amorphous HfO2 with 6.7×10¹⁴ OH/cm², reaction O-H* + ZrCl4 → O-ZrCl3* + HCl at a full inhibitor layer of aniline (bound by aniline + OH* → C6H6N* + H2O; 4.2 per nm²), less one molecule per cell,, 1.19 nm² periodic slab, gas held at 10 Pa | transition-state theory on optB88-vdW//r2SCAN+rVV10 (remark: not checked against measurements; one patch of a glass that a learned potential made; with estimated vibrations) | Arrhenius activation energy of the reaction from the adsorbed state (250 °C) 1.13 eV | log10 of the rate constant of the reaction from the adsorbed state in s⁻¹ (250 °C) 2.2 | log10 of the reverse rate constant in s⁻¹ (250 °C) 11.6 | log10 of the reaction probability per collision (250 °C) -0.4
bare Cu(111), reaction [C4H9S]* + Si(NCO)4 → NCO* + [C4H9S]Si(NCO)3 at a full inhibitor layer of butanethiol (bound by BuSH → C4H9S* + ½ H2; 6.1 per nm²), 1.48 nm² cell, gas at 10 Pa | transition-state theory on optB88-vdW//r2SCAN+rVV10 (remark: not checked against measurements; a surface atom is drawn up, over an unknown barrier; an inhibitor lifts off the surface, over an unknown barrier; from a constrained structure, not a true saddle; with estimated vibrations) | Arrhenius activation energy of the reaction from the adsorbed state (250 °C) 3.83 eV | log10 of the rate constant of the reaction from the adsorbed state in s⁻¹ (250 °C) -25.1 | log10 of the reaction probability per collision (250 °C) -38.6
amorphous SiO2 with 4.1×10¹⁴ OH/cm², reaction [C6H5O]* + MoCl5 → Cl* + [C6H5O]MoCl4 at a full inhibitor layer of phenol (bound by phenol + OH* → C6H5O* + H2O; 4.1 per nm²), 1.45 nm² periodic slab, gas held at 10 Pa | transition-state theory on optB88-vdW//r2SCAN+rVV10 (remark: not checked against measurements; one patch of a glass that a learned potential made; the slab has a lower form; with estimated vibrations) | Arrhenius activation energy of the reaction from the adsorbed state (400 °C) 2.73 eV | log10 of the rate constant of the reaction from the adsorbed state in s⁻¹ (400 °C) -8.3 | log10 of the reverse rate constant in s⁻¹ (400 °C) -1.0 | log10 of the reaction probability per collision (400 °C) -19.3
clean W(110) surface, reaction C8H10N* + H2O → PhNMe2 + OH* at a full inhibitor layer of N,N-dimethylaniline (bound by PhNMe2 → C8H10N* + ½ H2; 2.0 per nm²), 1.48 nm² periodic slab, gas held at 10 Pa | transition-state theory on optB88-vdW//r2SCAN+rVV10 (remark: r2SCAN+rVV10 missed its lab check on layers' densities and losses; a higher saddle may lie on the way; a lower path may exist) | Arrhenius activation energy of the reaction from the adsorbed state (250 °C) 1.28 eV | log10 of the rate constant of the reaction from the adsorbed state in s⁻¹ (250 °C) -2.4 | log10 of the reverse rate constant in s⁻¹ (250 °C) 1.6 | log10 of the reaction probability per collision (250 °C) -14.3